DFT results

## a Si dangling bond (backed by three N) near the interface of SiO2 on Si3N4, 2.0 Å into the amorphous Si3N4 from interface 1, total charge +1, reaction: Si-H → bare Si + H on a nearby anion
HSE results
remark: one path at one site in one model; may include a change elsewhere in the stack; not checked against measurements
reverse energy barrier: 0.73 eV

## otherwise adsorbate-free InN(10-10) surface, reaction Ga(CH3)2* + H* → GaCH3* + CH4(g) (elimination from an adsorbed fragment; the group's CH3 leaves with the other site's H) at two bonded surface atoms (In-H and N-Ga(CH3)2), 1.61 nm² slab cell
HSE06-D3(BJ)//r²SCAN+rVV10 results
remark: not checked against measurements; a carrier lies partly on the slab's underside; its electronic state is in doubt; the surface rearranged as it relaxed
reverse activation barrier measured from the adsorbed final state: 1.63 eV

## Ge(111) with a single hydrogen atom chemisorbed on each first-layer germanium atom, etch step (*Ge)3GeCl + Cl2(g) → (*Ge)2GeCl2 + *GeCl (Cl2 breaking the Ge-Ge back bond), periodic slab with a lateral area of 1.25 nm²
RPBE//r²SCAN+rVV10 results
remark: r2SCAN+rVV10 missed its lab check on barriers; a ligand bridges two atoms, which the equation doesn't show; a lower path may exist; other bonds change too
reverse activation barrier: 0.89 eV

## bare ZrN(100) surface, etch step *NH2 + *NH → *N + NH3(g) (NH3 forming from NH2 and a neighbouring NH; once the site has reacted with 3 HCl), lateral cell area of 1.36 nm²
rev-vdW-DF2//r²SCAN+rVV10 results
remark: not checked against measurements; a higher saddle may lie on the way; its electronic state is in doubt; the initial surface may have a lower form; the saddle covers only a later part of the step; the saddle covers only part of the step
reverse reaction barrier with the products still adsorbed: 1.22 eV

## F-terminated m-HfO2(-111) (18.3 F nm⁻²), etch step HBr(g) → Br (on 1 Hf) + H (on 1 O), with the surface's Hf-F and Hf-F formed, and O-Hf and Hf-F parted (HBr splitting its H-Br bond, starting over Hf and O), lateral cell area of 1.31 nm²
HSE06-D3(BJ)//r²SCAN+rVV10 results
remark: not checked against measurements; a higher saddle may lie on the way; the saddle covers only a later part of the step; the saddle covers only part of the step; the surface is metastable, as it has a lower form
reverse activation barrier, Ea,rev: 0.09 eV

## an O vacancy near the interface of amorphous La2O3 on amorphous HfO2, 0.5 Å into the amorphous HfO2 from interface 1, total charge 0, reaction: the O vacancy + H2 → 2 H on its cations
HISS results
remark: one path at one site in one model; may include a change elsewhere in the stack; a lower spin state wasn't relaxed; not checked against measurements
reverse energy barrier: 3.75 eV

## H-terminated AlN(0001)-(2×2) with N adatoms, reaction Ga(C2H5)3(g) + H* → Ga(C2H5)2* + C2H6(g) (exchange with a surface group; the molecule's C atom bonds to the surface group's H atom, and the rest of the molecule stays on the surface) at a surface N adatom, 1.00 nm² slab cell
rev-vdW-DF2//r²SCAN+rVV10 results
remark: not checked against measurements; a higher saddle may lie on the way; a lower path may exist; the saddle covers only a later part of the step; the saddle covers only part of the step
reverse activation barrier measured from the adsorbed final state: 0.76 eV

## hydroxylated α-cristobalite SiO2(101) with 4.9 single silanols per nm², reaction O-GaMe2* + O3 → O-GaMe(OOOMe)* (oxidant's insertion; following O-H* + GaMe3 → O-GaMe2* + CH4; the grafted Ga is bonded to one O and one OH of the surface), 1.63 nm² slab cell
HSE06-D3(BJ)//r²SCAN+rVV10 results
remark: not checked against measurements; a higher saddle may lie on the way; a lower path may exist; one determinant describes ozone poorly; the saddle covers only a later part of the step; the saddle covers only part of the step; the saddle may be that of another motion
barrier for the reverse reaction: 2.56 eV

## NH2/H-terminated GaN(10-10) (one NH2 per surface Ga, one H per surface N), etch step *Ga + *NH2 + HF(g) → *Ga-F + NH3(g) (HF turning NH2 into NH3; once the site has reacted with 1 HF), periodic slab with a lateral area of 0.99 nm²
r²SCAN+rVV10 results
remark: not checked against measurements; a barrierless path may exist; a higher saddle may lie on the way; a lower path may exist; the saddle covers only a later part of the step; the saddle covers only part of the step; the saddle may be that of another motion
E(TS) − E(adsorbed products): 1.41 eV

## clean tetragonal SrTiO3(001) with SrO as the outermost layer, etch step SF4(g) → F (on 2 Sr) + F (on 3 Sr and 1 Ti) + SF2 (on 2 O and 2 Sr), with the surface's Ti-O, Sr-O and Sr-O parted (SF4 breaking its S-F bond), lateral cell area of 1.21 nm²
rev-vdW-DF2//r²SCAN+rVV10 results
remark: not checked against measurements; the path starts from an adduct; the saddle covers only a later part of the step; the saddle covers only part of the step
reverse activation barrier, Ea,rev: 1.93 eV

## Ga dangling bond back-bonded to three N atoms near the Al2SiO5/GaN(0001) interface, 0.9 Å into the GaN from interface 1, the Ga face, (0001), of GaN against Al2SiO5, total charge 0, reaction: among the atoms of Ga• + H2, a step that breaks H-H and forms Ga-H
r²SCAN results
remark: one path at one site in one model; a more direct path may be much lower; the end was held apart, and is no minimum; not checked against measurements
reverse energy barrier: 0.19 eV

## otherwise hydrogen-terminated Si(001)-2×1 surface, reaction GeCl3* + H* → GeCl2* + HCl(g) (elimination from an adsorbed fragment; the group's Cl leaves with the other site's H) at the two atoms of one dimer (Si-GeCl3 and Si-H), periodic cell with a 2.36 nm² cross section
r²SCAN+rVV10 results
remark: not checked against measurements; the path's product lies well above the lowest; the saddle may be that of another motion
E(TS) − E(adsorbed products): 0.02 eV